DFT results

1. monolayer TiS3 on ZrSiTe: r2SCAN+rVV10 unrelaxed work of separation 0.293 J/m², spacing 3.49 Å, work function of the contact 4.89 eV, change of vacuum level on adding the sheet 0.192 eV